SCAN gives CsRbHgTe (F-43m) a volume of 42.5 Å³ per atom.
HSE06 predicts that monoclinic Mg₄Cd₂S₅O (Cm, No. 8) has a hole mass (harmonic mean over directions) of 0.571 m_e.
PBEsol gives monoclinic Na₄H₂O₂BrCl (Pm, No. 6) a static dielectric constant of 7.3.
SevenNet-0 (machine-learned potential) predicts that cubic Cu₃V (Pm3̄m, No. 221) has a volume of 12.2 Å³ per atom.
PET-MAD-S 1.6 (machine-learned potential) predicts that orthorhombic MoTiN₂ (Pnnm, No. 58) has a lowest optical phonon at the zone centre (negative if imaginary) of -161.6 cm⁻¹.
LDA predicts that rhombohedral Al₄Pt₂Ru (R3̄m, No. 166) (+2% uniaxial strain along [0001]) has a density of states within about 0.2 eV of the Fermi level of 0.256 states/eV per atom.
r2SCAN gives SnGe (R-3m) (+2% biaxial strain in the (0001) plane) a density of states within about 0.2 eV of the Fermi level of 0.144 states/eV per atom, an energy relative to the unstrained cell of 6.722 meV/atom and a mean in-plane stress, positive in tension of 1.909 GPa.
r2SCAN gives scheelite ZrGeO₄ (+1.6% biaxial strain in the (100) plane) an energy relative to the unstrained cell of 6.097 meV/atom and a mean in-plane stress, positive in tension of 5.667 GPa.
PBEsol predicts that MgMnCo4Au2N2 (I4/mmm) has a transverse speed of sound in a polycrystal of 2.846 km/s and an elastic Debye temperature of 421.5 K.
r²SCAN+SOC gives V2CuC (R3m) (on the lattice of V2RhC) a density of states within about 0.2 eV of the Fermi level of 0.894 states/eV per atom and a mean Fermi velocity of 2.396 10⁵ m/s.
GFN1-xTB (tight binding) gives Al4PAs2Sb (R3m) a volume of 22.4 Å³ per atom.
HSE06 predicts that rhombohedral PdRaBr₆ (R3̄m, No. 166) has a formation energy of -1.10 eV per atom.
PET-OMat-S (machine-learned potential) predicts that tetragonal ordered Hf₀.₇₅Ti₀.₂₅GaSb (I4mm, No. 107) has a transverse speed of sound in a polycrystal of 1.991 km/s and an elastic Debye temperature of 239.9 K.
evGW0@PBEsol predicts that orthorhombic BiBa₄AsO₈ (Cmmm, No. 65) has a theoretical band gap of 2.90 eV.
PBEsol gives rhombohedral ordered Mg₀.₂Cd₀.₄Hg₀.₄S (R3m, No. 160) a volume of 24.5 Å³ per atom.
WC gives tetragonal VTiSi (P4/nmm, No. 129) (-2% uniaxial strain along [100]) a density of states within about 0.2 eV of the Fermi level of 0.539 states/eV per atom.
WC gives tetragonal Ga₅RuLa (P4/mmm, No. 123) a formation energy of -0.49 eV per atom.
PBEsol predicts that tetragonal AlGa₂ZnBa (I4̄m2, No. 119) has a density of states within about 0.2 eV of the Fermi level of 0.331 states/eV per atom, a shear modulus (Hill average) of 37.82 GPa, a Young's modulus (Hill average) of 93.09 GPa, an elastic constant C11 of 102.1 GPa, an elastic constant C12 of 23.72 GPa and an elastic constant C13 of 45.07 GPa.
r2SCAN predicts that orthorhombic LiSiNO (Pmmn, No. 59) (on the lattice of LiTiNO) (remark: without LO-TO splitting) has a highest zone-center phonon frequency of 752 cm⁻¹.
CAM-B3LYP predicts that chalcopyrite CuBSe₂ (I4̄2d, No. 122) has a theoretical smallest direct gap of 5.308 eV.
BEEF-vdW gives Hf2Si (I4/mcm) (+2.4% biaxial strain in the (001) plane, other dimensions held) (remark: without LO-TO splitting) a highest zone-center phonon frequency of 324 cm⁻¹.
r2SCAN predicts that tetragonal PtZrO₄ (I4₁md, No. 109) has a mean electron effective mass of 1.17 electron masses.
LDA predicts that half-Heusler RuTaSb (+2.4% uniaxial strain along [001]) has a volume of 18.8 Å³ per atom.
MACE-MPA-0+D3(BJ) (machine-learned potential) gives monoclinic Mg₃Ca₃N₄ (C2, No. 5) (remark: doubtful: the cell is unstable against strain in DFT) a bulk modulus of 92 GPa.